First-principles data

NiCp2 adsorbed on hydroxylated monoclinic ZrO2(-111), with 4.5 bridging OH per nm², associative (non-dissociative) adsorption at 0.75 nm⁻²
functional: r²SCAN+rVV10
shortest C-Zr bond length between adsorbate and surface: 2.86 angstrom
largest adsorption-induced change in Ni-C bond length: -0.013 angstrom
largest C-C bond length change upon adsorption: 0.010 angstrom